Calculated properties

| Crystal | Case | Functional | Remark | Result |
|---|---|---|---|---|
| dissociation of adsorbed SiF<sub>4</sub> into adsorbed SiF<sub>3</sub> and F on Si-precovered Ir(211) (16.4 Si atoms per nm²) | periodic surface cell of 1.09 square nanometres | rev-vdW-DF2 | not checked against measurements; the surface itself rearranges; the layer rearranges into a lower form than its reference; the layer is metastable | reaction energy with each species adsorbed separately -0.71 eV |
| surface reaction SiI<sub>3</sub>(ads) → SiI<sub>2</sub>(ads) + I(ads) on C49-TiSi<sub>2</sub>(021) with Si termination (lattice parameters a < c < b) | - | rev-vdW-DF2 | not checked against measurements; the surface itself rearranges; an adsorbate has partly split | reaction energy with each species adsorbed separately -0.77 eV |
| Si<sub>40</sub>C<sub>44</sub>H<sub>60</sub> model of a-SiC:H at 42 at% H | reaction Si-CH3 + NH3 → Si-NH2 + CH4 of one molecule with one Si-CH3 bond, at one 1.87 Å bond picked for a low transition state, with the attacked Si bonded to 1 H and 3 C, and the leaving C to 3 H and 1 Si at angles of 107°, 112° and 114° to the bond | rev-vdW-DF2 on r²SCAN+rVV10 geometries | the same calculation in r2SCAN+rVV10 missed its lab check on reaction energies; the glass is a bond-switching model | E<sub>products</sub> − E<sub>reactants</sub> (free molecule and empty glass as reactants, byproduct removed to the gas phase) -0.57 eV |
| hydroxylated m-ZrO<sub>2</sub>(-111) surface (4.5 bridging OH/nm²) | reaction HfCp2Cl2 → Hf(C5H5)2Cl* + Cl* (HfCp2Cl2 = dichlorobis(cyclopentadienyl)hafnium), 1.33 nm² periodic slab model | ωB97M-V//r²SCAN+rVV10 | not checked against measurements | reaction energy from the separated reactants to the adsorbed products, with the surface annealed -2.10 eV |
| dissociation of adsorbed CHOH into adsorbed HCO and H on the Co/Si-terminated CoSi<sub>2</sub>(110) surface | - | rev-vdW-DF2 | not checked against measurements | reaction energy with each species adsorbed separately -0.35 eV |
| the reaction AlH(CH3)2* → AlH(CH3)* + CH3* on Al/Sc-terminated Al3Sc(111) | - | RPBE//rev-vdW-DF2 | this method puts whole depositions too far uphill | reaction energy with each species adsorbed separately -0.15 eV |
| the reaction HI* + O* → OH* + I* on Ni/Si-terminated NiSi(111) | - | r²SCAN+rVV10//rev-vdW-DF2 | not checked against measurements | reaction energy with each species adsorbed separately -1.56 eV |
| the reaction Ti(NH3)Br* → Ti(NH3)* + Br* on N/Ti-terminated TiN(100) | - | optB88-vdW//rev-vdW-DF2 | this method puts whole depositions too far uphill | reaction energy with each species adsorbed separately 1.10 eV |
| the reaction CpH* → (Cp)* + H* on Si-terminated MnP-type RhSi(011) (axes b < a < c) | - | optB88-vdW//rev-vdW-DF2 | not checked against measurements | reaction energy with each species adsorbed separately 0.42 eV |
| surface step Mo(PF<sub>3</sub>)(ads) → Mo(ads) + PF<sub>3</sub>(ads) on Mo<sub>3</sub>Si(110) with Si termination | - | r²SCAN+rVV10//rev-vdW-DF2 | this method puts whole depositions too far uphill | reaction energy with each species adsorbed separately -0.06 eV |
| the reaction CCHC(C)CO* → CCHCC* + CO* on Ru(10-11) | - | optB88-vdW//rev-vdW-DF2 | not checked against measurements | reaction energy with each species adsorbed separately -0.61 eV |
| reaction MoCp2* → Mo(cyclo[CCHCHCHCH])(Cp)* + H* on Mo/N-terminated β-Mo2N(001) | - | rev-vdW-DF2 | this method puts whole depositions too far uphill | reaction energy with each species adsorbed separately -0.54 eV |